First-principles data

- 2H delafossite CuInO<sub>2</sub>: DFT (PBE) ΔE relative to P4mm -435.8 meV atom⁻¹
- Al<sub>3</sub>Ga<sub>2</sub>N<sub>6</sub>Y (P3m1): DFT (PBEsol) ρ<sub>calc</sub> 4.587 g/cm^3, average nearest-neighbour interatomic distance 1.938 Å, a 3.226 Å, unit-cell parameter c 15.80 Å, average distance from the Y site to its 4 nearest neighbors 2.161 Å
- Ta2V3CN4 (P3m1), -2.4% biaxial strain in the (10-10) plane: DFT (PBE) computed energy gap 0.0 eV
- TiSi2O6 (C222), on the lattice of Si2GeO6: DFT (PBEsol) (remark: doubtful) average electron effective mass 3.24 m₀
- As<sub>2</sub>Br<sub>2</sub>HgIn<sub>2</sub> (C2), sheared by +1.12% between the [001] and [010] axes: PW91 m<sub>h</sub>* (harmonic average over directions) 0.643 m₀, strain-induced change in total energy 0.154 meV atom⁻¹, shear stress 0.132 GPa
- MoNbO<sub>5</sub> (Amm2), uniaxially strained by -1% along [001]: DFT (PBEsol) a 3.799 Å, unit-cell parameter b 3.847 Å, unit-cell parameter c 12.74 Å, ρ<sub>calc</sub> 4.794 g/cm^3, average nearest-neighbour interatomic distance 1.899 Å, min. Mo–1NN distance 1.900 Å
- I<sub>6</sub>K<sub>2</sub>Sn (P4/mnc): DFT (PBE) average electron effective mass 0.35 m₀
- AlInNSb (R3m), +1% equibiaxial strain in (0001): DFT (r2SCAN) density of states within about 0.2 eV of the Fermi energy 0.196 states/eV per atom
- Sr2TiSnO6 (I4/m): WC average electron effective mass 0.63 m₀
- Cd<sub>2</sub>PbSSe<sub>2</sub> (P-3m1), +2.4% equibiaxial strain in (0001): DFT (PBE) volume 25 Å³ per atom
- Cs<sub>2</sub>I<sub>6</sub>Sn (Fm-3m), uniaxially strained by +2% along [001]: DFT (PBE) (remark: without LO-TO splitting) maximum zone-center phonon frequency (no LO-TO splitting) 152 1/cm
- Al<sub>3</sub>O<sub>6</sub>Sc (P-3m1), -1% equibiaxial strain in (0001): hybrid DFT (HSE06) computed energy gap 6.0 eV
- B<sub>6</sub>N<sub>5</sub>P (Cm), -1.2% equibiaxial strain in (001): GFN1-xTB (tight binding) (remark: doubtful) m<sub>h</sub>* (harmonic average over directions) 0.585 m₀
- Co<sub>2</sub>Fe<sub>3</sub>Pt<sub>7</sub> (P-4m2): EAM (force field) (remark: without LO-TO splitting) maximum zone-center phonon frequency (no LO-TO splitting) 227 1/cm
- Ga<sub>2</sub>RuSc (Fm-3m): DFT (PBE) ΔE<sub>f</sub> -0.5 eV per atom
- AsCoO<sub>4</sub>Rb (Pna2<sub>1</sub>): DFT (r2SCAN) net magnetic moment μ 0.4 μB/atom
- C<sub>5</sub>Si<sub>4</sub>Sn (R3m), at 6 GPa: PBE0+D3(BJ)-ATM computed minimum vertical band gap 4.288 eV
- Ag2Co7Sn3 (P3m1): MACE-MPA-0 (machine-learned potential) lowest zone-center optical phonon frequency (negative if imaginary) 35.71 1/cm
- CdCl<sub>4</sub>Zn, 2D sheet, biaxially strained in plane by +3.6%: DFT (PBEsol) EA 4.3 eV
- LiAuO (Fddd), -0.75% uniaxial strain along [100]: optB88-vdW (remark: doubtful: it relaxed to a cell whose proportions differ from the given one's by over 8%) volume 13 Å³ per atom
- MoSe<sub>3</sub> (Pm-3m): PET-OMAD-S (machine-learned potential) volume 29 Å³ per atom
- zinc-blende SZn: DFT (PBE) computed minimum vertical band gap 2.009 eV; vs observed: band gap = 3.54 eV (β, 300 K)
- AlB2-type TaB2 (P6/mmm), +0.75% biaxial strain in the (0001) plane: DFT (PBEsol) lowest zone-center optical phonon frequency (negative if imaginary) 403.9 1/cm
- cubic AsCa<sub>3</sub>I<sub>3</sub> (Pm-3m): PET-MAD-S 1.6 (machine-learned potential) ΔE<sub>f</sub> -1.8 eV per atom
- CoMn<sub>2</sub>O<sub>3</sub> (Immm): DFT (PBEsol) volume 10 Å³ per atom
- Co<sub>2</sub>LaZn (P6<sub>3</sub>/mmc): DFT (PBE) volume 17 Å³ per atom
- LuNaSSe (I4<sub>1</sub>md), keeping the LuAgSSe lattice: DFT (r2SCAN) average nearest-neighbour interatomic distance 2.712 Å, average distance from the Na site to its 5 nearest neighbors 2.797 Å
- 6H-Ba<sub>4</sub>O<sub>9</sub>Ta<sub>2</sub> (P6<sub>3</sub>/m), +2.4% equibiaxial strain in (0001): HSEsol computed energy gap 5.6 eV
- Fe<sub>3</sub>Mn<sub>2</sub>Ni<sub>5</sub> (P2/m), -3% equibiaxial strain in (001): MACE-MPA-0 (machine-learned potential) strain-induced change in total energy 18.71 meV atom⁻¹, ⟨σ<sub>∥</sub>⟩ (tension positive) -8.956 GPa
- Ba<sub>3</sub>O<sub>9</sub>Ti<sub>2</sub>Zr (Cmmm), uniaxially strained by -1.5% along [100]: rigid-ion Morse (force field) volume 13 Å³ per atom
- AlCoSbZr<sub>6</sub> (P-62m): MACE-MPA-0 (machine-learned potential) (remark: doubtful: it relaxed to a cell whose proportions differ from the given one's by over 8%) volume 21 Å³ per atom
- As<sub>3</sub>Ga<sub>2</sub>In (I-4m2), +1.6% equibiaxial strain in (001): DFT (PBEsol) lowest zone-center optical phonon frequency (negative if imaginary) 56.72 1/cm